Simulation summary

Task: estimate the r2SCAN+rVV10 result for a neutral V$_{Ti}$ center (site 1 of 2) in tetragonal Zr$_2$Ti$_2$CrN$_5$ (I4mm, tetragonal) (50 atoms/cell) (remark: not the ground state; doubtful).
Answer: net magnetic moment of the simulation cell (spin only) 12.99 μB

Task: estimate the LAK result for a neutral V$_{H}$ center in trigonal K$_2$NaRhH$_6$ (P$\bar{3}$m1, trigonal) (30 atoms/cell).
Answer: net magnetic moment of the simulation cell (spin only) 1 μB and largest single-site spin moment (m$_{max}$) 0.317 μB

Q: What does PBEsol give for a neutral V$_{At}$ center (site 2 of 4) in monoclinic CdAt$_3$ (C2, monoclinic) (32 atoms/cell)?
A: The net magnetic moment of the simulation cell (spin only) is 0.997 μB and the largest single-site spin moment (m$_{max}$) is 0.126 μB.

Task: estimate the r2SCAN+rVV10 result for a Hf$_{Al}$ center in B2 cobalt aluminide (Pm$\bar{3}$m, cubic) (12.5% Hf substitution) (remark: doubtful).
Answer: net magnetic moment of the simulation cell (spin only) 1.931 μB

Q: What does PBEsol give for a neutral V$_{Ta}$ center in hexagonal Ba$_3$SrTa$_2$O$_9$ (P6$_3$/m, hexagonal) (30 atoms/cell) (remark: doubtful: the cell, or its vacuum, may be too small for this result)?
A: The net magnetic moment of the simulation cell (spin only) is 1 μB and the largest single-site spin moment (m$_{max}$) is 0.245 μB.

Q: What does PBEsol give for a Ga$_{Si}$ center in wurtz-stannite Cu$_2$FeSiS$_4$ (substituted fraction x = 1/4) (remark: doubtful: the moment doesn't fit the electron count, so bands are partly filled on this k-mesh)?
A: The net magnetic moment of the simulation cell (spin only) is 16.78 μB and the largest single-site spin moment (m$_{max}$) is 3.092 μB.

Q: What does PBEsol give for triclinic Cr$_9$Li$_2$Si$_{16}$ (P1, triclinic) (near pair) (remark: doubtful: the moment doesn't fit the electron count, so bands are partly filled on this k-mesh)?
A: The net magnetic moment of the simulation cell (spin only) is 3.873 μB and the largest single-site spin moment (m$_{max}$) is 0.642 μB.

Q: What does PBEsol+SOC give for As substituting for O in HgO (P3221) (1 in 12)?
A: The net magnetic moment of the simulation cell (spin only) is 0.994 μB, the largest single-site spin moment (m$_{max}$) is 0.249 μB and the largest single-atom μ$_{orb}$ (magnitude) is 0.017 μB.

Q: What does r²SCAN give for Bi substituting for Ca in Sr3CaF8 (I4/mmm) (1 in 4)?
A: The net magnetic moment of the simulation cell (spin only) is 1 μB and the largest single-site spin moment (m$_{max}$) is 0.344 μB.

Q: What does PBEsol give for a neutral Al$_{Ti}$ center (next to 1 Ag, 5 Al, 6 Cu and 4 Ti) in orthorhombic Ti$_4$AgCu$_3$Al$_4$ (Amm2, orthorhombic) (36 atoms/cell) (remark: doubtful)?
A: The net magnetic moment of the simulation cell (spin only) is 7.489 μB.

Q: What does LDA give for a N$_{O}$ center (next to 4 Mg and 2 Zn) in monoclinic MgZnO$_2$ (P2/m, monoclinic) (substituted fraction x = 1/16)?
A: The net magnetic moment of the simulation cell (spin only) is 0.998 μB and the largest single-site spin moment (m$_{max}$) is 0.543 μB.

Task: estimate the mTASK result for a Si$_{Sb}$ center in orthorhombic Ti$_2$FePtSb$_2$ (Fdd2, orthorhombic) (substituted fraction x = 1/8) (remark: doubtful: the moment doesn't fit the electron count, so bands are partly filled on this k-mesh).
Answer: net magnetic moment of the simulation cell (spin only) 0.667 μB and largest single-site spin moment (m$_{max}$) 2.340 μB

Q: What does r2SCAN+D3(BJ)-ATM give for a neutral Ca vacancy in Ca2LuSbO6 (R-3) (40-atom cell)?
A: The net magnetic moment of the simulation cell (spin only) is 2 μB and the largest single-site spin moment (m$_{max}$) is 0.270 μB.

Q: What does HSE06 give for a Ta$_{Sb}$ center (site 1 of 3) in trigonal SbTe (P$\bar{3}$m1, trigonal) (substituted fraction x = 1/18) (remark: doubtful: the moment doesn't fit the electron count, so bands are partly filled on this k-mesh)?
A: The net magnetic moment of the simulation cell (spin only) is 2.5 μB and the largest single-site spin moment (m$_{max}$) is 1.270 μB.

Task: estimate the MS0 result for a neutral V$_{Hg}$ center in orthorhombic Mg$_3$HgS$_4$ (Cmmm, orthorhombic) (32 atoms/cell) (remark: doubtful: the moment doesn't fit the electron count, so bands are partly filled on this k-mesh).
Answer: net magnetic moment of the simulation cell (spin only) 0.705 μB and largest single-site spin moment (m$_{max}$) 0.061 μB

Q: What does LDA give for Ti substituting for V in Ba3V2O8 (R-3m) (1 in 4)?
A: The net magnetic moment of the simulation cell (spin only) is 1 μB and the largest single-site spin moment (m$_{max}$) is 0.332 μB.

Task: estimate the SCAN+rVV10 result for a Ti$_{Al}$ center in tetragonal Mg$_2$AgAlTe$_4$ (I$\bar{4}$2m, tetragonal) (substituted fraction x = 1/5).
Answer: net magnetic moment of the simulation cell (spin only) 1.003 μB and largest single-site spin moment (m$_{max}$) 0.957 μB

Task: estimate the GAM result for a Mo$_{Ti}$ center in ordered inverse spinel zinc orthotitanate (substituted fraction x = 1/4).
Answer: net magnetic moment of the simulation cell (spin only) 1.999 μB and largest single-site spin moment (m$_{max}$) 1.699 μB

Q: What does r2SCAN+D3(BJ) give for a neutral V$_{Br}$ center (2-fold site) in monoclinic tellurium tetrabromide (C2/c, monoclinic) (30 atoms/cell)?
A: The net magnetic moment of the simulation cell (spin only) is 1 μB and the largest single-site spin moment (m$_{max}$) is 0.314 μB.

Q: What does rVV10 give for Ir substituting for Si in orthorhombic SiSe2 (Ibam) (1 in 12)?
A: The net magnetic moment of the simulation cell (spin only) is 1 μB and the largest single-site spin moment (m$_{max}$) is 0.388 μB.

Q: What does r2SCAN+rVV10 give for triclinic NaAl$_{11}$N$_{12}$ (P1, triclinic) (near pair)?
A: The net magnetic moment of the simulation cell (spin only) is 4 μB and the largest single-site spin moment (m$_{max}$) is 0.672 μB.

Q: What does HSE06 give for V substituting for Zr in Hf3Zr3NbN8 (R-3m) (1 in 6)?
A: The net magnetic moment of the simulation cell (spin only) is 1.437 μB and the largest single-site spin moment (m$_{max}$) is 1.986 μB.

Task: estimate the M08-HX result for a neutral V$_{As}$ center (site 3 of 4) in trigonal Ga$_2$AlPAs$_2$ (P3m1, trigonal) (48 atoms/cell) (remark: doubtful).
Answer: net magnetic moment of the simulation cell (spin only) 0.500 μB and largest single-site spin moment (m$_{max}$) 0.046 μB

Task: estimate the PBEsol result for Pb substituting for Ba in Ba2ZnReO6 (Fm-3m) (1 in 8).
Answer: net magnetic moment of the simulation cell (spin only) 4 μB and largest single-site spin moment (m$_{max}$) 0.488 μB

Q: What does PBEsol give for a neutral V$_{O}$ center (2-fold site) in beta-nickel oxalate (28 atoms/cell) (remark: not the ground state)?
A: The net magnetic moment of the simulation cell (spin only) is 8 μB and the largest single-site spin moment (m$_{max}$) is 1.599 μB.

Task: estimate the WC result for a Se$_{Bi}$ center (site 2 of 2) in rhombohedral barium bismuthate (R3, rhombohedral) (substituted fraction x = 1/8).
Answer: net magnetic moment of the simulation cell (spin only) 1 μB and largest single-site spin moment (m$_{max}$) 0.143 μB

Q: What does M05 give for P substituting for Se (site 5 of 6) in MgCdSe2 (P3m1) (1 in 24)?
A: The net magnetic moment of the simulation cell (spin only) is 1 μB and the largest single-site spin moment (m$_{max}$) is 0.287 μB.

Task: estimate the PBEsol+D3(BJ) result for a Sb$_{Te}$ center (site 5 of 6) in trigonal MgZn$_5$Te$_6$ (P3m1, trigonal) (substituted fraction x = 1/18) (remark: doubtful).
Answer: net magnetic moment of the simulation cell (spin only) 0.314 μB and largest single-site spin moment (m$_{max}$) 0.042 μB

Task: estimate the optB88-vdW result for a neutral N$_{i}$ center in rhombohedral thorium(IV) nitride (R$\bar{3}$m, rhombohedral) (28 atoms/cell) (remark: doubtful: the moment doesn't fit the electron count, so bands are partly filled on this k-mesh).
Answer: net magnetic moment of the simulation cell (spin only) 0.556 μB and largest single-site spin moment (m$_{max}$) 0.112 μB

Q: What does HSE06 give for a Li$_{Hf}$ center in cubic hafnium(IV) nitride (substituted fraction x = 1/12) (remark: doubtful)?
A: The net magnetic moment of the simulation cell (spin only) is 0.250 μB and the largest single-site spin moment (m$_{max}$) is 0.033 μB.

Q: What does r²SCAN give for a Ga$_{Hg}$ center in tetragonal Mg$_2$HgZnTe$_4$ (P$\bar{4}$m2, tetragonal) (substituted fraction x = 1/4) (remark: doubtful)?
A: The net magnetic moment of the simulation cell (spin only) is 0.250 μB and the largest single-site spin moment (m$_{max}$) is 0.055 μB.

Task: estimate the mTASK result for a Sb$_{Se}$ center (site 1 of 4) in trigonal MgCd$_3$Se$_4$ (P3m1, trigonal) (substituted fraction x = 1/16) (remark: doubtful: the moment doesn't fit the electron count, so bands are partly filled on this k-mesh).
Answer: net magnetic moment of the simulation cell (spin only) 0.776 μB and largest single-site spin moment (m$_{max}$) 0.222 μB